Crystal & System & Theory & Remark & Energy relative to the start at s = 0.3 Å [meV per 5-atom cell] & Energy relative to the start at s = 0.61 Å [meV per 5-atom cell] & Energy relative to the start at s = 0.93 Å [meV per 5-atom cell] & Energy relative to the start at s = 1.25 Å [meV per 5-atom cell] & Energy relative to the start at s = 1.51 Å [meV per 5-atom cell] & Energy relative to the start at s = 1.91 Å [meV per 5-atom cell] \\
\hline
Al₂Se₂Te monolayer, α-In₂Se₃ structure, selenium-aluminum-tellurium-aluminum-selenium from the bottom & uniform P reversal with clamped lattice, initial state with the 4-coordinated metal below and the 6-coordinated metal above, s the all-atom path length & r2SCAN+rVV10 & not checked against measurements; the gap closes away from the polar form, so it's sensitive to the k-mesh & 7.2 & 24.1 & 44.3 & 61.6 & 66.5 & 52.0 \\